First-principles data

1. AsBaBi (space group C2/m, #12): r2SCAN+rVV10 average Bader volume of Ba 29.8 Å³, average Bader volume of Bi 40.5 Å³, average Bader volume of As 35.6 Å³
2. SrIrIn3 (space group Pnma): r2SCAN meta-GGA average Bader volume of Sr 20.7 Å³, average Bader volume of Ir 26.2 Å³, average Bader volume of In 25.5 Å³
3. FeIr9W2 (space group P4/mmm, #123): r2SCAN meta-GGA average Bader volume of W 11.7 Å³, average Bader volume of Fe 9.4 Å³, average Bader volume of Ir 15.4 Å³
4. Fe15Ir (space group Pm-3m, #221): r2SCAN meta-GGA average Bader volume of Fe 11.5 Å³, average Bader volume of Ir 18.4 Å³
5. Ir2GeAs (space group Pmc21): r2SCAN meta-GGA average Bader volume of Ir 17.8 Å³, average Bader volume of Ge 12.7 Å³, average Bader volume of As 14.6 Å³
6. CaLaAgTeSe2 (space group Cmcm): r2SCAN+rVV10 average Bader volume of Ag 21.4 Å³, average Bader volume of Ca 15.3 Å³, average Bader volume of La 22.1 Å³, average Bader volume of Te 40.4 Å³, average Bader volume of Se 35.9 Å³
7. MoS4Se2Te2W3 (space group P3m1, #156): r2SCAN+rVV10 average Bader volume of W 14.4 Å³, average Bader volume of Mo 13.0 Å³, average Bader volume of Te 26.7 Å³, average Bader volume of Se 23.7 Å³, average Bader volume of S 22.1 Å³
8. Ag3Au2Sc3 (space group P-62m, #189): r2SCAN meta-GGA average Bader volume of Sc 11.3 Å³, average Bader volume of Ag 23.5 Å³, average Bader volume of Au 26.2 Å³
9. AsGe3La2Ni4 (space group P4mm, #99): r2SCAN meta-GGA average Bader volume of La 20.9 Å³, average Bader volume of Ni 13.9 Å³, average Bader volume of Ge 18.5 Å³, average Bader volume of As 20.2 Å³
10. V3CoNi4 (space group I4/mmm): r2SCAN meta-GGA average Bader volume of V 9.8 Å³, average Bader volume of Co 11.4 Å³, average Bader volume of Ni 12.3 Å³
11. Pt2Sc2Zn15 (space group R-3m, #166): r2SCAN meta-GGA average Bader volume of Sc 12.6 Å³, average Bader volume of Pt 21.1 Å³, average Bader volume of Zn 14.5 Å³
12. La4Ni2Zn3 (space group C2/m, #12): r2SCAN meta-GGA average Bader volume of La 26.8 Å³, average Bader volume of Ni 19.0 Å³, average Bader volume of Zn 20.9 Å³
13. As2InPd7Sb2 (space group I4/mmm, #139): r2SCAN meta-GGA average Bader volume of Pd 18.1 Å³, average Bader volume of In 14.6 Å³, average Bader volume of Sb 24.8 Å³, average Bader volume of As 20.7 Å³
14. Sr2MnTaO6 (space group C2/m): r2SCAN+U average Bader volume of Sr 15.8 Å³, average Bader volume of Mn 7.7 Å³, average Bader volume of Ta 8.8 Å³, average Bader volume of O 12.9 Å³
15. Ge2LiNd (space group Pnma, #62): r2SCAN meta-GGA average Bader volume of Li 3.6 Å³, average Bader volume of Nd 21.8 Å³, average Bader volume of Ge 28.6 Å³
16. Na2Sn(OH)6 (space group R-3): r2SCAN+rVV10 average Bader volume of Na 8.0 Å³, average Bader volume of Sn 10.0 Å³, average Bader volume of O 16.4 Å³, average Bader volume of H 2.4 Å³
17. C4KLaN8Si (space group P21212, #18): r2SCAN meta-GGA average Bader volume of K 21.2 Å³, average Bader volume of La 18.8 Å³, average Bader volume of Si 3.2 Å³, average Bader volume of C 7.1 Å³, average Bader volume of N 19.4 Å³
18. Al3Ga6Zn2 (space group R-3m, #166): r2SCAN meta-GGA average Bader volume of Zn 15.2 Å³, average Bader volume of Ga 18.7 Å³, average Bader volume of Al 13.6 Å³
19. MoRh4Zr5 (space group P4/mmm, #123): r2SCAN meta-GGA average Bader volume of Zr 13.8 Å³, average Bader volume of Mo 21.8 Å³, average Bader volume of Rh 21.9 Å³
20. I6Na2Pt (space group R-3, #148): r2SCAN+rVV10 average Bader volume of Na 10.3 Å³, average Bader volume of Pt 18.7 Å³, average Bader volume of I 45.6 Å³
21. Ca(OH)Br (space group P63mc): r2SCAN meta-GGA average Bader volume of Ca 13.0 Å³, average Bader volume of O 18.3 Å³, average Bader volume of H 2.4 Å³, average Bader volume of Br 35.6 Å³
22. LaEuPd4P4 (space group P4/mmm): r2SCAN meta-GGA average Bader volume of La 20.0 Å³, average Bader volume of Eu 17.7 Å³, average Bader volume of Pd 17.0 Å³, average Bader volume of P 17.0 Å³
23. C2Nb3ScSn2 (space group P3m1, #156): r2SCAN meta-GGA average Bader volume of Sc 10.6 Å³, average Bader volume of Nb 14.0 Å³, average Bader volume of Sn 25.8 Å³, average Bader volume of C 12.9 Å³
24. GaIrRhSc (space group F-43m, #216): r2SCAN meta-GGA average Bader volume of Sc 9.0 Å³, average Bader volume of Rh 17.7 Å³, average Bader volume of Ir 21.0 Å³, average Bader volume of Ga 11.9 Å³